* Mo(110), with half a layer of O in threefold hollows (2×1), surface Mo atom (bonded to O and 10 Mo, and to Cl of the adsorbate; 1.1 Å below the adsorbate-free surface's top heavy atom; one of 2 alike) beside reacted Si(nPr)Cl3 (split into C3H7Cl2Si (on O) and Cl (on Mo)), coverage 0.89 per nm²: r2SCAN on r2SCAN+rVV10 geometries (remark: other products may be lower) Q_Bader of Mo (ground state) 0.48 e, final-state Bader charge of Mo, including the core-hole charge 0.04 e, spread of the Mo 3d5/2 initial-state shifts across like atoms (highest minus lowest) 0.06 eV